Compound, Space group, Case, Theory, Remark, Result
Ge4Se3S, P-1, "interstitial Ru, an ordered alloy, in the growth that favours it most, with chemical potentials relative to the elements of -1.02 eV for Ru", r2SCAN+rVV10 with HSE06 band edges, a lower state may be missing; an unsure finite-size correction; not checked against measurements, "defect formation energy ΔHD,q (q = +4, EF = EV) 1.76 eV"
ceria (CeO2), Fm-3m, "Pt on Ce's site, with the pure elements as reservoirs", hybrid DFT (HSE06), an unsure finite-size correction; a hybrid suits this metal reservoir poorly; not checked against measurements, "defect formation energy ΔHD,q (q = +6, EF = EV) 4.20 eV"
BiSbTe3, "P2/m, monoclinic", "iridium at the bismuth position, ordered phase of the alloy, optimal growth conditions for incorporation, chemical potentials of -1.13 eV (Ir) and -0.67 eV (Bi) relative to their elemental references", r2SCAN+rVV10 with HSE06 band edges, an unsure finite-size correction; not checked against measurements, "defect formation energy ΔHD,q (q = 0, EF = EV) 1.19 eV; defect formation energy E^f for a mid-gap Fermi level 1.19 eV"
silicon carbodiimide nitride, "Aea2, orthorhombic", "selenium at the nitrogen position, 8b site, CN = 1 (C), average bond length 1.21 Å, under Δμ_Se = 0 eV and Δμ_N = 0 eV vs. the elements", r2SCAN with HSE06 band edges, the host itself is unstable; the chemical potentials are unsure; not converged with the cell's size; not checked against measurements, "defect formation energy ΔHD,q (q = +1, EF = EV) 0.57 eV; defect formation energy ΔHD,q (q = 0, EF = EV) 3.07 eV; defect formation energy ΔHD,q (q = -1, EF = EV) 6.70 eV; defect formation energy E^f for a mid-gap Fermi level 3.07 eV"
rhombohedral diantimony tritelluride, "R-3m, rhombohedral", "potassium interstitial defect, under the most favourable growth conditions for the dopant, Δμ_K = -2 eV relative to the elemental phase", r2SCAN+rVV10 with HSE06 band edges + a hydrogenic model with r2SCAN's band mass, an unsure finite-size correction; a lower state may be missing; not converged with the cell's size; not checked against measurements, "defect formation energy ΔHD,q (q = 0, EF = EV) 1.75 eV"
Ga3AlP4, "P-43m, cubic", "sulfur at the phosphorus position, ordered phase of the alloy, optimal growth conditions for incorporation, chemical potentials of -1.78 eV (S) and -1.05 eV (P) relative to their elemental references", r2SCAN with HSE06 band edges, not checked against measurements, "defect formation energy ΔHD,q (q = +1, EF = EV) -0.62 eV; defect formation energy E^f for a mid-gap Fermi level 0.52 eV"
α-gallium sesquioxide, "R-3c, rhombohedral", "palladium interstitial defect, under the most favourable growth conditions for the dopant, Δμ_Pd = 0 eV relative to the elemental phase", r2SCAN with HSE06 band edges, a lower state may be missing; an unsure finite-size correction; not checked against measurements, "defect formation energy ΔHD,q (q = +4, EF = EV) -4.07 eV; defect formation energy ΔHD,q (q = +3, EF = EV) -2.26 eV"
α-calcium difluoride, -, "rhodium at the calcium position, under the most favourable growth conditions for the dopant, Δμ_Rh = 0 eV and Δμ_Ca = -7.88 eV relative to the elemental phases", r2SCAN with HSE06 band edges, an unsure finite-size correction; not checked against measurements, "defect formation energy ΔHD,q (q = +3, EF = EV) -5.46 eV; defect formation energy ΔHD,q (q = -3, EF = EV) 23.64 eV; defect formation energy ΔHD,q (q = -4, EF = EV) 33.14 eV; defect formation energy ΔHD,q (q = -5, EF = EV) 42.42 eV"
galena (lead monosulfide), "Fm-3m, cubic", "hafnium at the lead position, under the most favourable growth conditions for the dopant, Δμ_Hf = -2.83 eV and Δμ_Pb = 0 eV relative to the elemental phases", r2SCAN+rVV10 with HSE06 band edges + a hydrogenic model with r2SCAN's band mass, not checked against measurements, "defect formation energy ΔHD,q (q = +1, EF = EV) -0.16 eV; defect formation energy ΔHD,q (q = 0, EF = EV) 0.64 eV"
MgZn3Se4, "P-43m, cubic", "palladium at the magnesium position, ordered phase of the alloy, optimal growth conditions for incorporation, chemical potentials of -0.17 eV (Pd) and -2.34 eV (Mg) relative to their elemental references", r2SCAN with HSE06 band edges, not converged with the cell's size; not checked against measurements, "defect formation energy ΔHD,q (q = +2, EF = EV) 0.99 eV"
MgZnSe2, "P-4m2, tetragonal", "molybdenum at the magnesium position, ordered phase of the alloy, optimal growth conditions for incorporation, chemical potentials of 0 eV (Mo) and -1.81 eV (Mg) relative to their elemental references", r2SCAN+rVV10 with HSE06 band edges, an unsure finite-size correction; not checked against measurements, "defect formation energy ΔHD,q (q = +4, EF = EV) 0.59 eV; defect formation energy ΔHD,q (q = +3, EF = EV) 0.03 eV"
Al2SbAs, "P-4m2, tetragonal", "fluorine at the antimony position, ordered phase of the alloy, optimal growth conditions for incorporation, chemical potentials of -5.22 eV (F) and -0.48 eV (Sb) relative to their elemental references", r2SCAN+rVV10 with HSE06 band edges, the defect may not keep this charge in a larger cell; not checked against measurements, "defect formation energy ΔHD,q (q = -1, EF = EV) 3.86 eV"
zinc-blende ZnS, "F-43m, cubic", "carbon at the zinc position, each chemical potential set to the energy per atom of the pure element", hybrid DFT (HSE06), not checked against measurements, "defect formation energy ΔHD,q (q = -2, EF = EV) 12.61 eV"
Ga7AlAs8, "F-43m, cubic", "ruthenium at the aluminum position, ordered phase of the alloy, optimal growth conditions for incorporation, chemical potentials of -0.6 eV (Ru) and -0.88 eV (Al) relative to their elemental references", r2SCAN with HSE06 band edges, the defect may not keep this charge in a larger cell; not checked against measurements, "defect formation energy ΔHD,q (q = -2, EF = EV) 5.25 eV; defect formation energy ΔHD,q (q = -3, EF = EV) 7.26 eV"
cubic scandium sesquioxide, -, "tungsten interstitial defect, under the most favourable growth conditions for the dopant, Δμ_W = 0 eV relative to the elemental phase", r2SCAN with HSE06 band edges, a lower state may be missing; an unsure finite-size correction; not checked against measurements, "defect formation energy ΔHD,q (q = +6, EF = EV) -9.26 eV; defect formation energy ΔHD,q (q = +5, EF = EV) -7.79 eV; defect formation energy ΔHD,q (q = +4, EF = EV) -5.95 eV; defect formation energy ΔHD,q (q = +3, EF = EV) -3.63 eV"
alpha-diarsenic triselenide, -, "erbium at the arsenic position, site 4e (3 × Se at mean 2.42 Å), chemical potentials Δμ(Er) = 0 eV and Δμ(As) = 0 eV referenced to the elements", r2SCAN+rVV10 with HSE06 band edges, a lower state may be missing; not converged with the cell's size; the guest's 4f shell is frozen; not checked against measurements, "defect formation energy ΔHD,q (q = +2, EF = EV) -4.38 eV; defect formation energy ΔHD,q (q = +1, EF = EV) -3.86 eV; defect formation energy ΔHD,q (q = 0, EF = EV) -3.76 eV; defect formation energy E^f for a mid-gap Fermi level -3.76 eV"
GaAl3P4, "P-43m, cubic", "cadmium at the gallium position, ordered phase of the alloy, optimal growth conditions for incorporation, chemical potentials of -0.07 eV (Cd) and -0.78 eV (Ga) relative to their elemental references", r2SCAN with HSE06 band edges, not checked against measurements, "defect formation energy ΔHD,q (q = +1, EF = EV) 1.27 eV; defect formation energy ΔHD,q (q = 0, EF = EV) 1.42 eV; defect formation energy ΔHD,q (q = -1, EF = EV) 1.66 eV; defect formation energy E^f for a mid-gap Fermi level 0.51 eV"
Al4Sb3As, P-43m, "Y on Al's site, an ordered alloy, in the growth that favours it most, with chemical potentials relative to the elements of -2.46 eV for Y and 0 eV for Al", r2SCAN+rVV10 with HSE06 band edges, the defect may not keep this charge in a larger cell; not checked against measurements, "defect formation energy ΔHD,q (q = +2, EF = EV) 3.03 eV; defect formation energy ΔHD,q (q = -1, EF = EV) 4.01 eV"
rock-salt lead monoselenide, "Fm-3m, cubic", "lithium interstitial defect, under the most favourable growth conditions for the dopant, Δμ_Li = -1.47 eV relative to the elemental phase", r2SCAN+rVV10 with HSE06 band edges, a lower state may be missing; not checked against measurements, "defect formation energy ΔHD,q (q = +1, EF = EV) 0.20 eV; defect formation energy E^f for a mid-gap Fermi level 0.56 eV"
dysprosium sesquioxide, "Ia-3, cubic", "carbon at the dysprosium position, 24d Wyckoff site, 6 O neighbors at an average of 2.28 Å, most favourable growth conditions, Δμ_C = 0 eV and Δμ_Dy = -5.59 eV relative to the elemental phases", r2SCAN with HSE06 band edges, the guest's 4f shell is frozen; not checked against measurements, "defect formation energy ΔHD,q (q = +1, EF = EV) 0.52 eV"
HfSiO4, I41/amd, "K on Hf's site, in the growth that favours it most, with chemical potentials relative to the elements of -2.91 eV for K and -9.21 eV for Hf", r2SCAN with HSE06 band edges, not checked against measurements, "defect formation energy ΔHD,q (q = +1, EF = EV) 9.73 eV; defect formation energy ΔHD,q (q = -1, EF = EV) 11.18 eV; defect formation energy ΔHD,q (q = -3, EF = EV) 13.70 eV; defect formation energy E^f for a mid-gap Fermi level 2.83 eV"
hexagonal La2O3, P-3m1, "Cu on La's site, with the pure elements as reservoirs", hybrid DFT (HSE06), a lower state may be missing; a hybrid suits this metal reservoir poorly; not checked against measurements, "defect formation energy ΔHD,q (q = -4, EF = EV) 22.69 eV"
α-AlF3, R-3c, "interstitial K, in the growth that favours it most, with chemical potentials relative to the elements of -1.28 eV for K", r2SCAN with HSE06 band edges, a lower state may be missing; not checked against measurements, "defect formation energy ΔHD,q (q = +1, EF = EV) -4.96 eV; defect formation energy E^f for a mid-gap Fermi level 0.30 eV"
InAl3P4, "P-43m, cubic", "strontium at the aluminum position, ordered phase of the alloy, optimal growth conditions for incorporation, chemical potentials of -2.39 eV (Sr) and -1.25 eV (Al) relative to their elemental references", r2SCAN with HSE06 band edges, not converged with the cell's size; not checked against measurements, "defect formation energy ΔHD,q (q = 0, EF = EV) 2.96 eV; defect formation energy ΔHD,q (q = -1, EF = EV) 3.71 eV; defect formation energy E^f for a mid-gap Fermi level 2.51 eV"
hafnium zirconate, "P-1, triclinic", "tungsten at the zirconium position, ordered phase of the alloy, optimal growth conditions for incorporation, chemical potentials of 0 eV (W) and -4.94 eV (Zr) relative to their elemental references", r2SCAN with HSE06 band edges, an unsure finite-size correction; not checked against measurements, "defect formation energy ΔHD,q (q = -4, EF = EV) 21.24 eV"
rhombohedral dibismuth tritelluride, -, "boron at the tellurium position, Wyckoff site 6c, coordinated by 3 Bi and 2 Te at an average distance of 3.36 Å, under the growth conditions most favorable for the defect, Δμ_B = 0 eV and Δμ_Te = -0.45 eV relative to the elements", r2SCAN+rVV10 with HSE06 band edges, an unsure finite-size correction; not checked against measurements, "defect formation energy ΔHD,q (q = +5, EF = EV) 1.81 eV"
YAG (yttrium aluminium garnet), -, "barium at the aluminum position, 24d Wyckoff site, 4 O neighbors at an average of 1.77 Å, most favourable growth conditions, Δμ_Ba = -5.18 eV and Δμ_Al = -6.85 eV relative to the elemental phases", r2SCAN with HSE06 band edges, not converged with the cell's size; not checked against measurements, "defect formation energy ΔHD,q (q = +1, EF = EV) 4.02 eV"
Bi3SbTe6, "R-3m, rhombohedral", "molybdenum interstitial defect, ordered phase of the alloy, optimal growth conditions for incorporation, Mo chemical potential -0.48 eV relative to its elemental reference", r2SCAN+rVV10 with HSE06 band edges, a lower state may be missing; not checked against measurements, "defect formation energy ΔHD,q (q = +6, EF = EV) 2.14 eV; defect formation energy ΔHD,q (q = +3, EF = EV) 1.15 eV; defect formation energy ΔHD,q (q = +2, EF = EV) 1.58 eV; defect formation energy ΔHD,q (q = +1, EF = EV) 2.18 eV; defect formation energy ΔHD,q (q = 0, EF = EV) 2.80 eV; defect formation energy ΔHD,q (q = -4, EF = EV) 6.25 eV"